According to DFT-PBEsol, AlGeO3 (P-31m) (temperature: 300) has a κ_lat,c (300 K, BTE, PBEsol) of 28.58 W m⁻¹ K⁻¹.